With ωB97M-V/C-PCM//B3LYP-D4, we obtain for OH⁻-mediated W–O bond scission in the WO3 model cluster WO2(OH)-OWO2OH in water (1 M etchant, +2 explicit H2O, hydrolytic cleavage) (remark: this method missed its lab check; the change with temperature is unreliable; rough, as its top isn't a saddle; the metal has fewer neighbors than in many solids, so may react far more easily than its film; the metal may hold too few waters; ωB97M-V's barriers on metals are below measured ones; forms with a further bridge, which can be much lower, were left out) a log10 of the Eyring rate constant per bond (s⁻¹) at 80 °C and 1 M etchant of 9.5.
Calculations on the aqueous cleavage of the Si-Si bond of SiH2(SiH3)-SiH3 (a cluster model of silicon) by water (no further explicit waters, etchant at 1 mol/L, direct path with no adduct) with DLPNO-CCSD(T)/CBS//B3LYP-D4 plus ωB97M-V/SMD solvation (remark: this method missed its lab check; the change with temperature is unreliable) yield a base-10 logarithm of the per-bond Eyring rate (s⁻¹) in neat water at 80 °C of -15.9 and a base-10 logarithm of the per-bond Eyring rate (s⁻¹) in neat water at 160 °C of -11.3.
Calculations on the aqueous oxidation of the Si-H bond of SiH2(NH2)-H (a cluster model of H-rich nitride or polysilazane) by H2O2 (1 M etchant, +3 explicit H2O, multi-step oxidation) with ωB97M-V/C-PCM//B3LYP-D4 (remark: this method missed its lab check; the change with temperature is unreliable; probably overstates the barrier, as another protonated group would leave first; probably too high, as this functional overestimates saddles with a long O-O bond) yield a log10 of the Eyring rate constant per bond (s⁻¹) at 80 °C and 1 M etchant of -1.9.
Calculations on the oxidation of the Si–Ge bond in SiH(GeH3)2-GeH3 (a cluster model of SiGe) by aqueous H2O2 in the presence of HF (+3 explicit H2O, [preassociated etchant] = 1 M, stepwise oxidation) with ωB97M-V/C-PCM//B3LYP-D4 (remark: this method missed its lab check; the change with temperature is unreliable; ωB97M-V's barriers for Ge and SiGe are far above those from measured etch rates) yield a log10 of the Eyring rate constant per bond (s⁻¹) at 80 °C and 1 M preassociated etchant of -10.9.
With LC-ωPBE-D3(BJ)/SMD//B3LYP-D4, we obtain for N(CH3)4⁺-assisted Si–Ge cleavage by aqueous OH⁻ in the SiH3-GeH3 model of SiGe (associative reaction path, 1 M etchant as a preformed complex, 3 added explicit waters) (remark: this method missed its lab check; the change with temperature is unreliable; ωB97M-V's barriers for Ge and SiGe are far above those from measured etch rates) a log10 of the Eyring rate constant per bond (s⁻¹) at 80 °C and 1 M preassociated etchant of 4.0.
Calculations on the aqueous cleavage of the Sn-O bond of Sn(OH)3-OSn(OH)2CH3 (a cluster model of a tin-oxo resist) by H3PO4 (3 further explicit waters, etchant at 1 mol/L, a path on which the metal first binds the new group) with ωB97M-V/C-PCM//B3LYP-D4 (remark: this method missed its lab check; the change with temperature is unreliable; rough, as its top isn't a saddle; the metal has fewer neighbors than in many solids, so may react far more easily than its film; the metal may hold too few waters; ωB97M-V's barriers on metals are below measured ones; forms with a further bridge, which can be much lower, were left out) yield a log10 of the Eyring rate constant per bond (s⁻¹) at 80 °C and 1 M etchant of 5.2 and a log10 of the Eyring rate constant per bond (s⁻¹) at 160 °C and 1 M etchant of 6.5.
Calculations on the aqueous cleavage of the Al-N bond of AlCl2(H2O)-NHAl(OH)2(H2O) (a cluster model of AlN) by water (3 further explicit waters, in pure water, hydrolysis) with LC-ωPBE-D3(BJ)/SMD//B3LYP-D4 (remark: this method missed its lab check; the change with temperature is unreliable; the metal has fewer neighbors than in many solids, so may react far more easily than its film; the metal may hold too few waters; ωB97M-V's barriers on metals are below measured ones; forms with a further bridge, which can be much lower, were left out) yield a base-10 logarithm of the per-bond Eyring rate (s⁻¹) in neat water at 80 °C of 3.1 and a base-10 logarithm of the per-bond Eyring rate (s⁻¹) in neat water at 160 °C of 4.3.
With PBE0-D3(BJ)/SMD//B3LYP-D4, we obtain for the aqueous cleavage of the Si-O bond of SiF-O at a corner of the cube Si8O12, whose other corners bear H (a cluster model of SiO2) by water (helped by H3PO4) (3 further explicit waters, etchant at 1 mol/L, associative path) (remark: this method missed its lab check; the change with temperature is unreliable) a log10 of the Eyring rate constant per bond (s⁻¹) at 80 °C and 1 M etchant of 0.4 and a log10 of the Eyring rate constant per bond (s⁻¹) at 160 °C and 1 M etchant of 0.6.
Calculations on aqueous Si-O bond scission in Si(CH3)(OH)2-OSi(OH)3 (low-k OSG cluster model) by 2 HF (associative reaction path, 1 M etchant as a preformed complex, 3 added explicit waters) with ωB97M-V/C-PCM//B3LYP-D4 (remark: this method missed its lab check; the change with temperature is unreliable) yield a log10 of the Eyring rate constant per bond (s⁻¹) at 80 °C and 1 M preassociated etchant of 0.5.
With ωB97M-V/C-PCM//B3LYP-D4, we obtain for aqueous Si-O bond scission in Si(OSiH3)(CH3)2-OSiH3 (low-k OSG cluster model) by 2 HF (3 additional explicit water molecules, 1 M preassociated etchant, direct pathway without adduct formation) (remark: this method missed its lab check; the change with temperature is unreliable) a log10 of the Eyring rate constant per bond (s⁻¹) at 80 °C and 1 M preassociated etchant of -2.0.
Calculations on the Zn-O bond-breaking reaction between H3PO4 and Zn(OH)(H2O)2-OIn(OH)2(H2O) in water (model cluster for oxides of In, Ga, Zn or Sn, including IGZO and ITO) (microsolvated by 3 extra waters, 1 mol/L etchant, metal binds the entering ligand first) with r2SCAN-D4/SMD//B3LYP-D4 (remark: this method missed its lab check; a lower path may exist; the metal has fewer neighbors than in many solids, so may react far more easily than its film; the metal may hold too few waters; ωB97M-V's barriers on metals are below measured ones; forms with a further bridge, which can be much lower, were left out) yield a log10 of the Eyring rate constant per bond (s⁻¹) at 25 °C and 1 M etchant of 7.6.
Calculations on the Si–Si bond of the Si cluster SiF3–SiH3 oxidized by aqueous H2O2 in the presence of F⁻ (+3 explicit H2O, [preassociated etchant] = 1 M, stepwise oxidation) with LC-ωPBE-D3(BJ)/SMD//B3LYP-D4 (remark: this method missed its lab check; the change with temperature is unreliable) yield a log10 of the Eyring rate constant per bond (s⁻¹) at 80 °C and 1 M preassociated etchant of 0.6.
Calculations on aqueous acid attack by H3O⁺ on cluster-modeled ScN (ScF2(H2O)-NHSc(OH)2(H2O)) with hydrolytic Sc-N bond rupture (1 M etchant, +3 explicit H2O, hydrolytic cleavage) with r2SCAN-D4/SMD//B3LYP-D4 (remark: this method missed its lab check; the change with temperature is unreliable; the metal has fewer neighbors than in many solids, so may react far more easily than its film; the metal may hold too few waters; ωB97M-V's barriers on metals are below measured ones; forms with a further bridge, which can be much lower, were left out) yield a log10 of the Eyring rate constant per bond (s⁻¹) at 80 °C and 1 M etchant of 5.6 and a log10 of the Eyring rate constant per bond (s⁻¹) at 160 °C and 1 M etchant of 6.7.
Calculations on GeH2(SiH3)–OH + H2O (aqueous Ge–O cleavage, SiGe cluster model) (3 additional explicit water molecules, pure water, associative mechanism) with LC-ωPBE-D3(BJ)/SMD//B3LYP-D4 (remark: this method missed its lab check; the change with temperature is unreliable) yield a base-10 logarithm of the per-bond Eyring rate (s⁻¹) in neat water at 80 °C of -3.8 and a base-10 logarithm of the per-bond Eyring rate (s⁻¹) in neat water at 160 °C of -2.1.
With ωB97M-V/C-PCM//B3LYP-D4, we obtain for the aqueous cleavage of the Zr-O bond of Zr(OH)3-OZr(OH)3 (a cluster model of ZrO2) by H3PO4 (1 further explicit water, etchant at 1 mol/L, a path on which the metal first binds the new group) (remark: this method missed its lab check; the change with temperature is unreliable; the metal has fewer neighbors than in many solids, so may react far more easily than its film; the metal may hold too few waters; ωB97M-V's barriers on metals are below measured ones; forms with a further bridge, which can be much lower, were left out) a log10 of the Eyring rate constant per bond (s⁻¹) at 80 °C and 1 M etchant of -1.1 and a log10 of the Eyring rate constant per bond (s⁻¹) at 160 °C and 1 M etchant of 1.1.
Calculations on the reaction in which OH⁻ cleaves the B–O bond of the borosilicate glass model fragment B(OH)2-OSi(OH)3 in an aqueous medium (no extra explicit H2O, [etchant] = 1 M, associative mechanism) with ωB97M-V/C-PCM//B3LYP-D4 (remark: this method missed its lab check; the change with temperature is unreliable; with so few waters the barrier may be far off) yield a log10 of the Eyring rate constant per bond (s⁻¹) at 80 °C and 1 M etchant of 3.8.
With LC-ωPBE-D3(BJ)/SMD//B3LYP-D4, we obtain for aqueous-phase ClO⁻ oxidation of the Si-H bond, with Si(OSiH3)2(SiH3)-H as a cluster model of the native oxide of silicon (1 M etchant, +3 explicit H2O, multi-step oxidation) (remark: this method missed its lab check; the change with temperature is unreliable; only the oxidant's O transfer was searched, and its Cl transfer may be much faster) a log10 of the Eyring rate constant per bond (s⁻¹) at 80 °C and 1 M etchant of -1.8.
Calculations on aqueous OH⁻ attack on the Si-H bond of Si(SiH3)2(OH)-H, a cluster model of silicon, in the presence of N(CH3)4⁺ (associative reaction path, 1 M etchant as a preformed complex, 3 added explicit waters) with ωB97M-V/C-PCM//B3LYP-D4 (remark: this method missed its lab check; the change with temperature is unreliable; rough, as its top isn't a saddle) yield a log10 of the Eyring rate constant per bond (s⁻¹) at 80 °C and 1 M preassociated etchant of 5.3.
Calculations on NH3-assisted hydrolysis of the Ge–Ge bond in the germanium cluster model Ge(GeH3)3-GeH3 in aqueous solution (adduct-free direct pathway, 1 M etchant, 3 added explicit waters) with ωB97M-V/C-PCM//B3LYP-D4 (remark: this method missed its lab check; the change with temperature is unreliable; ωB97M-V's barriers for Ge and SiGe are far above those from measured etch rates) yield a log10 of the Eyring rate constant per bond (s⁻¹) at 80 °C and 1 M etchant of -11.8.
Calculations on Si-O bond breaking by F⁻(aq) in SiO2 modeled as a Si(OH)2F-OSiH3 cluster (with 6 extra explicit water molecules and 1 M etchant, via an associative route) with ωB97M-V/C-PCM//B3LYP-D4 (remark: this method missed its lab check; the change with temperature is unreliable) yield a log10 of the Eyring rate constant per bond (s⁻¹) at 80 °C and 1 M etchant of 3.5.
Calculations on Ti–O bond cleavage by H3PO4 in the titanium silicate cluster model Ti(OH)3-OSi(OH)3 in aqueous solution (microsolvated by 3 extra waters, 1 mol/L etchant, metal binds the entering ligand first) with LC-ωPBE-D3(BJ)/SMD//B3LYP-D4 (remark: this method missed its lab check; the change with temperature is unreliable; the metal has fewer neighbors than in many solids, so may react far more easily than its film; the metal may hold too few waters; ωB97M-V's barriers on metals are below measured ones; forms with a further bridge, which can be much lower, were left out) yield a log10 of the Eyring rate constant per bond (s⁻¹) at 80 °C and 1 M etchant of 6.5.
Calculations on the H2O2/HF(aq) oxidation of SiH3-H (Si-H bond) (+3 explicit H2O, [preassociated etchant] = 1 M, one-step oxidation) with PBE0-D3(BJ)/SMD//B3LYP-D4 (remark: this method missed its lab check; the change with temperature is unreliable) yield a log10 of the Eyring rate constant per bond (s⁻¹) at 80 °C and 1 M preassociated etchant of -6.9.
Calculations on the aqueous cleavage of the Si-O bond of SiF3-OZr(OH)3 (a cluster model of a silicate of Zr) by H3PO4 (3 further explicit waters, etchant at 1 mol/L, associative path) with LC-ωPBE-D3(BJ)/SMD//B3LYP-D4 (remark: this method missed its lab check; the change with temperature is unreliable; rough, as its top isn't a saddle; the metal has fewer neighbors than in many solids, so may react far more easily than its film; the metal may hold too few waters; forms with a further bridge, which can be much lower, were left out) yield a log10 of the Eyring rate constant per bond (s⁻¹) at 80 °C and 1 M etchant of 3.5 and a log10 of the Eyring rate constant per bond (s⁻¹) at 160 °C and 1 M etchant of 5.4.
Calculations on Sc(OH)2(H2O)–OSc(OH)2(H2O) + H2O (aqueous Sc–O cleavage, Sc2O3 cluster model) (hydrolysis in pure water, 3 additional explicit water molecules) with LC-ωPBE-D3(BJ)/SMD//B3LYP-D4 (remark: this method missed its lab check; the change with temperature is unreliable; the metal has fewer neighbors than in many solids, so may react far more easily than its film; the metal may hold too few waters; ωB97M-V's barriers on metals are below measured ones; forms with a further bridge, which can be much lower, were left out) yield a base-10 logarithm of the per-bond Eyring rate (s⁻¹) in neat water at 80 °C of 7.6 and a base-10 logarithm of the per-bond Eyring rate (s⁻¹) in neat water at 160 °C of 8.4.
With PBE0-D3(BJ)/SMD//B3LYP-D4, we obtain for the attack of H3PO4 on SiF3-OHf(OH)3 (a cluster representing hafnium silicate) that breaks the Si–O bond in water (with 3 extra explicit water molecules and 1 M etchant, via an associative route) (remark: this method missed its lab check; the change with temperature is unreliable; the metal has fewer neighbors than in many solids, so may react far more easily than its film; the metal may hold too few waters; forms with a further bridge, which can be much lower, were left out) a log10 of the Eyring rate constant per bond (s⁻¹) at 80 °C and 1 M etchant of 4.1 and a log10 of the Eyring rate constant per bond (s⁻¹) at 160 °C and 1 M etchant of 5.9.
Calculations on the aqueous cleavage of the Si-O bond of Si(CH3)(OH)2-OSiH3 (a cluster model of a low-k organosilicate) by acid hydrolysis with H3O⁺ (no further explicit waters, etchant at 1 mol/L, associative path) with PBE0-D3(BJ)/SMD//B3LYP-D4 (remark: this method missed its lab check; the change with temperature is unreliable; with so few waters the barrier may be far off) yield a log10 of the Eyring rate constant per bond (s⁻¹) at 80 °C and 1 M etchant of 1.1 and a log10 of the Eyring rate constant per bond (s⁻¹) at 160 °C and 1 M etchant of 3.4.
With ωB97M-V/C-PCM//B3LYP-D4, we obtain for the aqueous oxidation of the Ge-Si bond of GeH2-Si on an edge of a ten-atom cage cut from silicon and capped with H, as on a (100) face, with Si elsewhere (a cluster model of SiGe) by peracetic acid (1 M etchant, +3 explicit H2O, multi-step oxidation) (remark: this method missed its lab check; the change with temperature is unreliable; ωB97M-V's barriers for Ge and SiGe are far above those from measured etch rates) a log10 of the Eyring rate constant per bond (s⁻¹) at 80 °C and 1 M etchant of -7.3.
Calculations on Ge–O bond cleavage by aqueous F⁻ in Ge(OH)3-OSiH3 (a cluster model of SiGe oxide) (with 2 extra explicit water molecules and 1 M etchant, via an associative route) with LC-ωPBE-D3(BJ)/SMD//B3LYP-D4 (remark: this method missed its lab check; the change with temperature is unreliable) yield a log10 of the Eyring rate constant per bond (s⁻¹) at 80 °C and 1 M etchant of 3.2.
With ωB97M-V/C-PCM//B3LYP-D4, we obtain for Si–N bond scission by NH4⁺/HF2⁻ in water for the Si(NHSiH3)F2-NHSiH3 cluster model of silicon nitride (associative reaction path, 1 M etchant as a preformed complex, 3 added explicit waters) (remark: this method missed its lab check; the change with temperature is unreliable; ωB97M-V's Si-N barriers are far below those from measured etch rates) a log10 of the Eyring rate constant per bond (s⁻¹) at 80 °C and 1 M preassociated etchant of 5.7.
With ωB97M-V/C-PCM//B3LYP-D4, we obtain for the aqueous reaction in which F⁻ breaks the Ge-Ge bond of the Ge model cluster GeH2(GeH3)-GeH3 (adduct-free direct pathway, 1 M etchant, 6 added explicit waters) (remark: this method missed its lab check; the change with temperature is unreliable; ωB97M-V's barriers for Ge and SiGe are far above those from measured etch rates) a log10 of the Eyring rate constant per bond (s⁻¹) at 80 °C and 1 M etchant of -9.7.
With DLPNO-CCSD(T)/CBS//B3LYP-D4 plus ωB97M-V/SMD solvation, we obtain for the OH⁻ etching of the Si-H bond of the SiH(CH3)2-H cluster (model for H-rich SiC or SiCO) in water (with 3 extra explicit water molecules and 1 M etchant, via an associative route) (remark: this method missed its lab check; the change with temperature is unreliable) a log10 of the Eyring rate constant per bond (s⁻¹) at 80 °C and 1 M etchant of -0.9.
Calculations on GeH2(OH)–SeGeH3 + H2O (aqueous Ge–Se cleavage, GeSe cluster model) (neat H₂O, direct path not via an adduct, 3 added explicit H₂O) with LC-ωPBE-D3(BJ)/SMD//B3LYP-D4 (remark: this method missed its lab check; the change with temperature is unreliable) yield a base-10 logarithm of the per-bond Eyring rate (s⁻¹) in neat water at 80 °C of 0.5 and a base-10 logarithm of the per-bond Eyring rate (s⁻¹) in neat water at 160 °C of 1.1.